DFT results

LAK on r2SCAN geometries run on SnO2 (P42/mnm) with Mo on 6.25% of the Sn sites (1.7×10²¹ cm⁻³), periodic array of neutral dopants, at the undoped r2SCAN lattice, no spin-orbit coupling (remark: not checked against measurements) finished: mean energy of the minority-spin Mo d level in the conduction band (above the valence band edge) = 4.24 eV, bottom of the minority-spin Mo d level in the conduction band (above the valence band edge) = 3.86 eV, top of the minority-spin Mo d level in the conduction band (above the valence band edge) = 5.08 eV, occupied fraction of the Mo d-derived minority-spin level inside the conduction band = 0.0 %, share on Mo of the minority-spin Mo d level in the conduction band = 70 %
CCSD(T)//ωB97X-D3(BJ) run on the gas-phase dissociative ionization e⁻ + TeH(SMe) → TeH⁺ + SMe + 2 e⁻ (remark: not checked against measurements) finished: E_th (thermochemical, 0 K) = 11.02 eV
RPA@PBEsol//r2SCAN+rVV10 run on SiCl4/Si(111):F, with each top-layer Si bonded to a single F, 0.87 intact molecules per nm² (remark: not checked against measurements; an idealized termination) finished: E_slab+ads − E_slab − E_ads,free = -0.21 eV
RPBE//r2SCAN+rVV10 run on fluorinated hexagonal wurtzite (P6_3mc) ZnO(10-10) with 11.9 F/nm², ligand transfer F* + Al(C2H5)3 → C2H5* + AlF(C2H5)2, which hands C2H5 to a top Zn atom (originally bonded to 4 F and 1 O), periodic surface cell, 1.34 nm² in area (remark: r2SCAN+rVV10 missed its lab check on barriers; a higher saddle may lie on the way; a lower path may exist; a structure isn't fully relaxed; its electronic state is in doubt; the surface is metastable, as it has a lower form) finished: E_a from the adsorbed state = 0.00 eV
DFT (r2SCAN) run on Al3Ti in I4/mmm, off-center O on Al's site, the 2b Al site, D022 structure finished: defect relaxation volume (256-site supercell) = 2.3 Å3, shortest defect–Al distance = 1.86 Å, off-center displacement of the O defect atom = 1.24 Å
r2SCAN+rVV10 run on polar Pca2₁ phase of ZrO2 with 12.5 cat.% Y and compensating vacancies on 3.12% of O sites, no applied stress, one SQS realization with cell contents Zr28Y4O62 (remark: a more distorted form of the stress-free polar phase is lower) finished: direction-averaged clamped-strain static permittivity = 25.8, mean optical dielectric constant = 4.85, static dielectric tensor component ε_11 at fixed strain, with 1 along the long axis a = 20.6, strain-clamped static dielectric constant ε_bb = 25.2, low-frequency dielectric constant along [001], the polar axis, at constant strain = 31.5
HSE06 on r2SCAN geometries run on non-crystalline In–Ga–Zn oxide with [In]:[Ga]:[Zn] = 4:2:3, Ga atom (bonded to 4 O at 1.82 to 1.88 Å), defect-free, melt-quenched sample 3 (remark: such values missed their lab check; a learned potential made the glass) finished: C_Q(⁷¹Ga) = 15.0 MHz
r2SCAN with spin–orbit coupling + Boltzmann transport with a constant mean free path run on Lu2CoGa8 in #123, crystal structure from r2SCAN (remark: not checked against measurements) finished: transverse orbital magnetoresistance Δρ/ρ at Bλ = 100 T nm (averaged over three axes) = 2.5 %, transverse orbital magnetoresistance Δρ/ρ at Bλ = 1000 T nm (averaged over three axes) = 53 %, longitudinal orbital MR (three-axis average, field × mean free path = 100 T nm) = 1.1 %, longitudinal orbital MR (three-axis average, field × mean free path = 1000 T nm) = 13 %